Computed values

crystal  symmetry  system  method  remark  result
Hf$_{2}$TiTe$_{6}$  #12  (100) biaxial strain, ε = -1%  SOGGA  -  DOS within ~0.2 eV of E$_{F}$ 0.353 states/eV per atom
Li$_{2}$BaGeSTeSe$_{2}$  #8  -  AM05  -  hole effective mass (harmonic mean over directions) 0.699 mₑ
VCrB$_{2}$  #2  -  SevenNet-0 (machine-learned potential)  -  transverse sound velocity v$_{t}$ of the polycrystalline aggregate 4.123 km s⁻¹; θ$_{D}$^el 669.2 K
Ba2CoAuN  P4/mmm  -  PET-OMat-S (machine-learned potential)  -  c$_{44}$ 17.87 GPa; Poisson's ratio from the Hill-averaged bulk and shear moduli 0.309; isotropic aggregate V$_{P}$ 3.612 km s⁻¹; transverse sound velocity v$_{t}$ of the polycrystalline aggregate 1.898 km s⁻¹; θ$_{D}$^el 218.7 K
Ag8In3Sn  R3m  +2% uniaxial strain along [0001]  PBEsol  -  DOS within ~0.4 eV of E$_{F}$ 0.344 states/eV per atom; strain-induced change in total energy 1.815 meV atom⁻¹; longitudinal stress in uniaxial tension (+) or compression (−) 1.656 GPa
KScHf$_{2}$O$_{6}$  #123  pressurized to 6 GPa  rSCAN  -  theoretical energy band gap 2.18 eV
Co$_{6}$NiGe$_{2}$Si$_{2}$  #156  -  mBEEF  doubtful: it includes the strain energy of another functional's geometry  ΔH$_{f}$ -0.28 eV atom⁻¹
Pb$_{2}$CdBeS$_{4}$  #156  lattice parameters set to Pb$_{2}$CdBeSe$_{4}$ values  r²SCANh  -  theoretical minimum vertical band gap 1.954 eV
C$_{4}$H$_{12}$I$_{4}$N$_{2}$  #2  pressurized to 3 GPa  LDA  doubtful  average electron effective mass 1.04 mₑ
Lu$_{3}$Cu$_{3}$SeS$_{5}$  #157  -  HSE06  -  average electron effective mass 0.76 mₑ
CoNiV2As4  P-3m1  -  r2SCAN  -  ΔH$_{f}$ -0.38 eV atom⁻¹
Ni$_{7}$Ga  #139  lattice parameters set to Fe$_{7}$Ga values  r2SCAN  -  magnetization M 0.40 μB/atom